1. gaseous Ti(NH2)4, name: tetraamidotitanium: CCSD(T)//ωB97X-D3(BJ) (remark: not checked against measurements) vertical ionization energy 9.00 eV, adiabatic ionization energy 8.14 eV, adiabatic electron affinity 0.13 eV, anion vertical detachment energy 0.69 eV
2. orthorhombic Ru$_{2}$Si (Pnma), Ru-rich by 0.2 at.%: PBEsol + dilute-defect thermodynamics (remark: the same calculation in r2SCAN missed its lab check on diffusion in compounds; a lower path may exist) effective activation energy at 300 °C of diffusion by the Ru antisite-vacancy pair, formation plus migration (along c) 5.44 eV, effective activation energy at 300 °C of diffusion by the Si antisite-vacancy pair, formation plus migration (along c) 5.46 eV, effective activation energy at 300 °C of diffusion by the divacancy, formation plus migration (along c) 5.47 eV, effective activation energy at 300 °C of diffusion by the Si interstitial, formation plus migration (along c) 4.72 eV